| Crystal | Space group | Theory | Mean atomic volume [Å³ per atom] |
|---|---|---|---|
| As1 Ir2 O5 | No. 12 | r2SCAN+rVV10 | 11.4 |